A neutral Se vacancy in Sc4SeS3 [Pm-3m] (32-atom cell) was studied in AM05, where its density of states within about 0.4 eV of the Fermi energy equals 0.603 states/eV per atom.

Within DFT-PBEsol, the point defect C<sub>i</sub> (q = 0) in cubic ordered Hf<sub>0.25</sub>Zr<sub>0.75</sub>P [Pm-3m, No. 221] (32 atoms per supercell) is found to have a density of states within about 0.4 eV of the Fermi energy of 0.422 states/eV per atom.

Within DFT-PBEsol, Hf substituting for Zr in Zr4RhGe [I422] (1 in 16) is found to have a density of states within about 0.4 eV of the Fermi energy of 0.975 states/eV per atom.

The point defect Au<sub>Pd</sub> in rhombohedral PtPd<sub>3</sub>Ga<sub>4</sub> [R3, No. 146] (1 in every 12 substituted) was studied in DFT-PBEsol, where its density of states within about 0.4 eV of the Fermi energy equals 0.197 states/eV per atom.

Within rSCAN, hexagonal YHf<sub>2</sub>Zn<sub>6</sub> [P6/mmm, No. 191] (remark: doubtful: the average over energy may be far from the value at the Fermi level itself, and can even change the other way) is found to have a density of states within about 0.4 eV of the Fermi energy of 0.564 states/eV per atom.

Within DFT (LDA), trigonal W<sub>2</sub>TiMoS<sub>8</sub> [P3m1, No. 156] is found to have a density of states within about 0.4 eV of the Fermi energy of 0.150 states/eV per atom.

Within DFT-PBEsol, cubic Co<sub>15</sub>ReFe<sub>16</sub> [Fm-3m, No. 225] is found to have a density of states within about 0.4 eV of the Fermi energy of 0.954 states/eV per atom, a spin polarisation near the Fermi level of -52.79 % and a largest atomic spin magnetic moment of 2.778 μ_B.

The point defect Ru<sub>Ir</sub> in tetragonal BaIrNiSi<sub>2</sub> [I-4m2, No. 119] (1 in every 5 substituted) was studied in HISS, where its density of states within about 0.4 eV of the Fermi energy equals 0.337 states/eV per atom.

A neutral Cu vacancy in Rh3CuAl4 [Pmmm] (32-atom cell) was studied in DFT-HSE06, where its density of states within about 0.4 eV of the Fermi energy equals 0.292 states/eV per atom.

Within DFT-PBEsol, the point defect V<sub>Al</sub> (q = 0) (site 3 of 5) in triclinic Ag<sub>3</sub>Al<sub>5</sub> [P1, No. 1] (32 atoms per supercell) (remark: doubtful) is found to have a density of states within about 0.4 eV of the Fermi energy of 0.342 states/eV per atom.

Within DFT-HSE06, monoclinic Pt<sub>4</sub>Au<sub>8</sub>GaSn<sub>11</sub> [C2, No. 5] is found to have a density of states within about 0.4 eV of the Fermi energy of 0.307 states/eV per atom.

Within DFT-PBEsol, In substituting for Ga in Mn3GaN [Pm-3m] (1 in 7) is found to have a density of states within about 0.4 eV of the Fermi energy of 0.786 states/eV per atom, a spin polarisation near the Fermi level of -14.90 %, a net spin magnetization integrated over the cell of 20.3 μ_B and a largest atomic spin magnetic moment of 0.980 μ_B.

Within DFT-r2SCAN, orthorhombic Zr<sub>12</sub>Mn<sub>2</sub>CuAu [Cmmm, No. 65] is found to have a density of states within about 0.4 eV of the Fermi energy of 0.984 states/eV per atom and a mixing enthalpy with respect to Cmmm Zr<sub>6</sub>MnAu and Cmmm Zr<sub>6</sub>MnCu of 3.511 meV atom⁻¹.

Ni5AgIn9 [P31m] was studied in DFT-HSE06, where its density of states within about 0.4 eV of the Fermi energy equals 0.234 states/eV per atom.

Within DFT-r2SCAN, the point defect Zr<sub>Sb</sub> (q = 0) in tetragonal ZrPd<sub>9</sub>Sb<sub>2</sub> [P4/mmm, No. 123] (24 atoms per supercell) is found to have a density of states within about 0.4 eV of the Fermi energy of 0.370 states/eV per atom.

Within r2SCAN+rVV10+SOC, the point defect As<sub>P</sub> in monoclinic YPt<sub>3</sub>P [Pm, No. 6] (1 in every 6 substituted) is found to have a density of states within about 0.4 eV of the Fermi energy of 0.455 states/eV per atom.

The point defect Zr<sub>Hf</sub> (site 1 of 2) in hexagonal Hf<sub>4</sub>C<sub>2</sub>SbAs [P-6m2, No. 187] (1 in every 16 substituted) was studied in BEEF-vdW, where its density of states within about 0.4 eV of the Fermi energy equals 0.432 states/eV per atom.

The point defect Ti<sub>Hf</sub> (q = 0) in tetragonal Hf<sub>2</sub>TiPt<sub>9</sub> [P4/mmm, No. 123] (24 atoms per supercell) was studied in DFT-r2SCAN, where its density of states within about 0.4 eV of the Fermi energy equals 0.466 states/eV per atom.

Within DFT-PBEsol, tetragonal W<sub>4</sub>MoO<sub>12</sub> [I4/mmm, No. 139] is found to have a density of states within about 0.4 eV of the Fermi energy of 0.378 states/eV per atom, a spin polarisation near the Fermi level of -12.67 % and a largest atomic spin magnetic moment of 0.924 μ_B.

Within r2SCAN+D3(BJ)-ATM, the point defect Sn<sub>Tl</sub> in trigonal YPdTl [P31m, No. 157] (1 in every 9 substituted) is found to have a density of states within about 0.4 eV of the Fermi energy of 0.548 states/eV per atom.

RuCuAl3 [I4mm] was studied in DFT-PBEsol, where its density of states within about 0.4 eV of the Fermi energy equals 0.320 states/eV per atom.

Within r2SCAN+D3(BJ), AlNiTe2Br2 [P-1] (remark: doubtful: a missing or small moment may come from starting with too little spin, or none) is found to have a density of states within about 0.4 eV of the Fermi energy of 0.298 states/eV per atom.

The point defect Bi<sub>Te</sub> (q = 0) in monoclinic La<sub>4</sub>BiAs<sub>2</sub>Te [P2/m, No. 10] (32 atoms per supercell) was studied in DFT-r2SCAN, where its density of states within about 0.4 eV of the Fermi energy equals 0.292 states/eV per atom.

Within r2SCAN-L, Hf3Pt [Pm-3n] is found to have a density of states within about 0.4 eV of the Fermi energy of 1.054 states/eV per atom.

Within r2SCAN+rVV10, tetragonal CrCuAl [P4/nmm, No. 129] is found to have a density of states within about 0.4 eV of the Fermi energy of 0.410 states/eV per atom.

Within DFT-r2SCAN, tetragonal WCo<sub>4</sub> [I4/m, No. 87] is found to have a density of states within about 0.4 eV of the Fermi energy of 0.839 states/eV per atom, a spin polarisation near the Fermi level of -60.05 % and a largest atomic spin magnetic moment of 1.412 μ_B.

orthorhombic NbAu<sub>2</sub> [Cmcm, No. 63] was studied in r2SCAN+SOC, where its density of states within about 0.4 eV of the Fermi energy equals 0.542 states/eV per atom.

The point defect Mn<sub>Ni</sub> in orthorhombic YNiIn<sub>2</sub> [Cmcm, No. 63] (1 in every 8 substituted) was studied in DFT-HSE06, where its density of states within about 0.4 eV of the Fermi energy equals 0.357 states/eV per atom, its spin polarisation near the Fermi level equals -7.05 %, its net spin magnetization integrated over the cell equals 3.907 μ_B and its largest atomic spin magnetic moment equals 4.320 μ_B.

Within DFT-PBEsol, a neutral Hf vacancy (16-fold site) in Hf2RuSi2 [C2/m] (30-atom cell) is found to have a density of states within about 0.4 eV of the Fermi energy of 0.526 states/eV per atom.

Within DFT (LDA), orthorhombic CoNi<sub>3</sub>Si<sub>8</sub> [Fmmm, No. 69] is found to have a density of states within about 0.4 eV of the Fermi energy of 0.192 states/eV per atom.

Within optPBE-vdW, the point defect V<sub>In</sub> (q = 0) (site 2 of 2) in orthorhombic In<sub>2</sub>NAs [Pmc2<sub>1</sub>, No. 26] (32 atoms per supercell) is found to have a density of states within about 0.4 eV of the Fermi energy of 0.242 states/eV per atom.

A substitutional vanadium impurity at the In site in rock salt indium(II) selenide [Fm-3m, No. 225] (V doping level: 25%) was studied in DFT (LDA), where its density of states within about 0.4 eV of the Fermi energy equals 0.559 states/eV per atom, its spin polarisation near the Fermi level equals 39.72 %, its net spin magnetization integrated over the cell equals 3.136 μ_B and its largest atomic spin magnetic moment equals 2.574 μ_B.